Computed values

r2SCAN run on cubic Mn6Ni16As7 (Fm-3m, No. 225) finished: E_form = -0.30 eV per atom
r2SCAN run on Sr2PtAs2 (C2/m) finished: B_0 = 59 GPa
r²SCAN+rVV10 run on rhombohedral In12Al4O24F (R-3, No. 148), no spin finished: theoretical bandgap = 0.00 eV
r2SCAN run on orthorhombic Ti3RuO8 (Immm, No. 71) finished: maximum local magnetic moment = 1.08 Bohr magnetons, spontaneous magnetization = 0.00 T, Fermi-level spin polarization magnitude = 0.00 %, energy by which FM order is favored over the best competing order = -34 meV per magnetic atom